DFT results

formula  space group  functional  result
SrCa2Mg3O6  C2/m  PBEsol  CBM effective mass 0.35 mₑ
monoclinic TiCdBaSe4  P21/m, monoclinic  PET-OMat-S+D3(BJ) (machine-learned potential)  volume per atom 28 A^3/atom